Calculated properties

interstitial O at the asymmetric 52.2° grain boundary (3 -4 0)/(2 -11 10) (Σ75) in CsCl-type RuAl, site ranked 66 of 127 from the most stable by a learned potential, 0.75 solute atoms per nm²
functional: PBEsol
remark: not checked against measurements
energy change on segregation from the most stable site in bulk RuAl (negative for binding): 0.15 eV